{"compound": "α-cristobalite SiO2(101) with 4.9 single silanols per nm²", "system": "C atom (in C12H34HfN4; bonded to 3 H and C; one of 4 alike) of reacted Hf(NEtMe)4 (turned into C12H34HfN4 (with H2 from the slab, on O)), coverage 0.61 per nm²", "method": "PBEsol ΔSCF on r2SCAN+rVV10 geometries", "remark": "its lab check passed, but had no case like this; other products may be lower", "C 1s XPS binding energy referred to the vacuum level of the surface before adsorption and calibrated to a single measured peak [eV]": 291.08}